DFT results

## SnGeTe2 [R-3m, rhombohedral], +4.5% shear strain between [1-100] and [0001]
DFT (PBEsol) results
energy difference ΔE with respect to the unstrained lattice: 10.73 meV atom⁻¹
shear stress: 2.727 GPa

## CoFe8Mn3 [R32, rhombohedral], -2.25% uniaxial strain along [1-100]
DFT (PBEsol) results
DOS near EF (about ±0.4 eV): 1.269 states/eV per atom
energy difference ΔE with respect to the unstrained lattice: 8.028 meV atom⁻¹
axial stress under uniaxial loading (tensile positive): -11.71 GPa

## ZnMg3O4 [R-3m, rhombohedral]
PW91 results
remark: doubtful: it includes the strain energy of another functional's geometry
structural energy difference relative to the Cmmm form: 2.52 meV atom⁻¹

## Sc3InN4 [C2/m], -1.5% biaxial strain in the (001) plane, other dimensions held
DFT (PBEsol) results
directional harmonic mean hole mass ⟨1/mh*⟩⁻¹: 0.406 m_0
energy difference ΔE with respect to the unstrained lattice: 8.905 meV atom⁻¹
average in-plane normal stress (+ tensile, − compressive): -8.171 GPa

## B5AlN5P [P3m1, trigonal]
DFT-LDA results
formation enthalpy: -0.96 eV atom⁻¹

## Sn2SeTe [R-3m, rhombohedral]
PBE0@PBE results
remark: doubtful: the step to a band edge, which was taken from another method's bands, may not hold here
calculated Eg: 0.00 eV

## AgCo [P63/mmc, hexagonal]
EAM (force field) results
average volume per atom: 14.3 Å3/atom

## rutile TiO2 [P42/mnm], -2% biaxial strain in the (001) plane
r2SCAN meta-GGA results
directional harmonic mean hole mass ⟨1/mh*⟩⁻¹: 1.847 m_0
energy difference ΔE with respect to the unstrained lattice: 10.95 meV atom⁻¹
average in-plane normal stress (+ tensile, − compressive): -8.224 GPa
experiment: unstrained TiO2 (anatase, I41/amd): hole mass = 0.8 m_e